DFT results

4H-SiC, Er on the C site, substitutional site 2a, coordination number 4 with Si ligands, mean bond length at the site 1.89 Å by HSE06 (remark: the host's gap may be too narrow; not checked against measurements; 4f levels left out) → transition level above valence band (+1/-1) 2.55 eV, transition level below conduction band (+1/-1) 0.59 eV
free-standing single layer of 2H-MoTe2 with one Te atom removed by dielectric-dependent range-separated hybrid r2SCAN (remark: such values missed their lab check) → transition level above valence band (+1/0) -0.06 eV, transition level below conduction band (+1/0) 1.97 eV, transition level relative to the vacuum level (+1/0) -5.46 eV, transition level above valence band (0/-1) 1.32 eV, transition level below conduction band (0/-1) 0.58 eV, transition level relative to the vacuum level (0/-1) -4.08 eV